Computed values

Within r2SCAN+rVV10, a Mg atom (bonded to 6 C, and to O of the surface) of intact adsorbed MgCp2 on dried amorphous SiO2, with strained, exposed Si and 1.4 free OH per nm² (coverage 0.69 per nm²) (remark: one small patch, and a learned potential made the glass; the surface is metastable, as it has a lower form; partly dissociated, with a bond stretched by over 18%; at best metastable, as a reacted form is lower) is found to have a shortest bond length Mg-C of 2.33 Å, a longest bond length Mg-C of 2.34 Å, a bond length Mg-O (to the surface) of 1.97 Å and a height above the adsorbate-free surface's top heavy atom of 1.4 Å.

An O atom (neighbours Zn at 1.86 Å (which has 4 O), Zn at 1.91 Å (4 O), In at 2.05 Å (3 O); 5.09 Å from the defect) at an O vacancy holding one H (charge 0; as H on metal; the missing O was bonded to 1 Ga and 2 Zn; nearest metals Ga at 1.7 Å, Zn at 2.8 Å, Zn at 2.8 Å, In at 3.0 Å and In at 3.6 Å) in a-InGaZnO4 at a low density of 4.75 g/cm³ was studied in LAK on r2SCAN geometries (remark: a learned potential made the glass; this form is never the stable one in HSE06), where its net s spin on the atom (in its PAW sphere) equals 0.007 electrons and its net p spin on the atom (in its PAW sphere) equals 0.058 electrons.

Within PBEsol ΔSCF on r2SCAN+rVV10 geometries, an O atom (bonded to C, and to Ga of the surface) of intact adsorbed HCOOH on bare (10-10) face of GaN (adsorption density 1.01 nm⁻²) (remark: not checked against measurements; at best metastable, as a reacted form is lower) is found to have a core-level O 1s binding-energy shift (relative to O bonded to C in gaseous HCOOH) of -3.42 eV.

The removal of one surface atom as AlBr3(g) on HBr-modified α-Al2O3(1-102) (6.6 molecules/nm² adsorbed on the bare surface) (1.22 nm² surface cell) was studied in r2SCAN+rVV10 (remark: not checked against measurements; a rebuilt layer, which a real surface needn't reach; an upper bound), where its removal energy (at the easiest site found, with any ligands taken from the surface) equals 3.17 eV.

La diffusing by the vacancy mechanism in HfB2 (No. 191) (substituting for Hf, as a complex with a vacant Hf site) was studied in r²SCAN (remark: not checked against measurements; may not be converged with the cell's size), where its solute-vacancy binding energy (positive if they attract) equals -0.05 eV.

A Si atom (bonded to 3 O at 1.63 to 1.65 Å and 1 Si at 2.37 Å; 1.4 Å from the defect's centre; 5.6 Å into the amorphous SiO2 from the interface) at an O vacancy (charge 0; 5.7 Å into the amorphous SiO2 from the interface) in a stack of amorphous InGaZnO4 with an amorphous SiO2 overlayer (model #2) was studied in HSE06 ΔSCF (remark: atoms' shifts narrowly missed their lab check; one small model of the interface; the frozen core made Si's shifts 12% too large in test molecules), where its core-level Si 2p binding-energy shift (relative to the mean line inside the amorphous SiO2 without the defect) equals -0.38 eV.

Sr/Nb co-substituted HfO2 (monoclinic, P21/c) with cation fractions of 3.12% and 6.25%, respectively (zero pressure, one Hf29Nb2SrO64 SQS) was studied in DFT-LDA, where its mean static permittivity (at fixed strain) equals 18.5, its lowest principal static permittivity (at fixed strain) equals 14.8, its middle principal static permittivity (at fixed strain) equals 19.4 and its highest principal static permittivity (at fixed strain) equals 21.4.

Within LDA on r2SCAN+rVV10 geometries, a free-standing (101) film of 6 cation layers cut from tetragonal (P42/nmc) Hf0.5Zr0.5O2 (indexed on a 3.6 × 3.6 × 5.2 Å cell, Hf and Zr in alternate planes, with 2 H2O taken up on each face, doped with 2 La for Hf and 1 O vacancy per 45 Å² cell, dopants in the second cation layer at the face with the higher vacuum level before doping) (remark: not checked against measurements; sensitive to the arrangement of H) is found to have a change on doping in the vacuum-level step (face with the higher vacuum level before doping minus face with the lower vacuum level before doping) of 0.59 eV.

The band of the Hf-O stretch of O bonded to Hf and Si (mixed with the Si-O stretch of O bonded to Hf and Si; motion of the slab's own bonds; one mode per cell) at the reacting site after the step O-H* + HfCl4 → O-HfCl3* + HCl on Si0.5Ge0.5(100), with OH on each dimer's Si and H on its Ge, on alternate sides of the row (1.2 nm² cell) was studied in GGA-PBEsol (remark: not checked against measurements; one random arrangement of the alloy; the product may have lower forms; rough, from few k-points), where its infrared intensity (per cell, summed over both in-plane directions) equals 1.9 km/mol.

Within RPBE//rev-vdW-DF2, the loss of one H atom from adsorbed CH3CH to the Al/Ru-terminated RuAl(110) surface, leaving CH3C* and H* (remark: the saddle is mainly another motion than the bond's breaking) is found to have an activation barrier from the adsorbed reactant of 0.06 eV.

Within HSE, a Sr–Sr defect pair (Sr_Hf–Sr_Hf) in ordered Hf0.5Zr0.5O2 (No. 7) (polar orthorhombic phase, Hf and Zr in alternate (001) planes, charge -1, spin 1/2, about C1 symmetry, nucleus: Sr with 8 O at 2.34 to 3.08 Å, part of the defect, 3.51 Å from the atom with the most spin) (remark: this charge is never the stable one; the isotropic part lacks core polarization) is found to have a principal ⁸⁷Sr hyperfine value (smallest in size) of -0.04 MHz, a principal ⁸⁷Sr hyperfine value (middle in size) of -0.04 MHz and a principal ⁸⁷Sr hyperfine value (largest in size) of -0.27 MHz.

Within HSE, a substitutional chlorine impurity (Cl_O) in amorphous In-Ga-Zn-O of composition In:Ga:Zn = 2:1:2 (O site with Zn–O = 1.98 Å and In–O = 2.08, 2.09 Å before defect formation) (remark: a learned potential made the glass; not checked against measurements; one site in one model) is found to have a Fermi level, counted upwards from the conduction band minimum, at which the ion takes two electrons and parts into a neutral O vacancy and a distant ion (charge +1) of 0.34 eV.

Within r²SCAN, Ir migration by the vacancy mechanism in Ta2N (P-31m) (on Ta's site, paired with a vacancy of Ta) is found to have a Bader charge of Ir (in the lowest state) of -0.77 e, a magnetic moment of Ir (in the lowest state) of 0 μB, a relaxation volume (in the lowest state) of -4.9 Å³ and a shortest Ir-N distance (in the lowest state) of 2.11 Å.

Cu at the Σ5(001) twist GB in fcc Al (sitting substitutionally on Al positions, solute excess counted as 1.25 solute atoms per nm²) was studied in r²SCAN (remark: the solute changed the boundary's structure), where its shortest Cu-Al distance equals 2.52 Å and its expansion normal to the boundary, relative to the clean one equals 0.00 Å.

Ru(Me-amd)2(CO)2 adsorbed on Ru(10-15) precovered with 17.7 Si per nm² (1.69 nm² cell, Me-amd: N,N'-dimethylacetamidinate) was studied in optB88-vdW//rev-vdW-DF2 (remark: the same calculation in rev-vdW-DF2 missed its lab check on clean surfaces; the layer is metastable), where its adsorption energy (negative if bound) equals -2.58 eV.

Within HISS, O interstitial near the o-Hf0.5Zr0.5O2(100)/a-SiO2 interface (0.1 Å into the orthorhombic Hf0.5Zr0.5O2 from interface 1, bonded to 2 Hf + 1 Zr at charge +1, bonded to 1 Hf + 1 Si + 1 Zr at charge -2) (remark: one site in one model; shallow levels aren't counted; the defect moves or rebonds away from this site) is found to have a stable charge with the Fermi level at the VBM of orthorhombic Hf0.5Zr0.5O2 of 1 e and a stable charge with the Fermi level at the CBM of orthorhombic Hf0.5Zr0.5O2 of -2 e.